Simulation summary

Al₃Sc alloyed with 3% Si occupying Al sites was studied in VASP (PBEsol), unrelaxed, where its slip-plane APB energy equals 712 mJ/m², its APB energy on the cross-slip plane equals 546 mJ/m² and its lattice parameter change on solute addition equals -0.229 %.